{"formula": "ordered Mg₀.₂Hg₀.₈Te", "sg": "I4̄m2", "xc": "r2SCAN meta-GGA", "e-ph coupling parameter for 0.05 doped holes per atom using the r²SCAN functional": 0.167, "logarithmic average phonon frequency ω_log at 0.05 holes per atom in r2SCAN [meV]": 5.2, "superconducting critical temperature Tc at a hole doping of 0.05 per atom (anisotropic theory, r2SCAN) [K]": 0.0, "r2SCAN superconducting transition temperature at a doping of 0.05 holes per atom [K]": 0.0}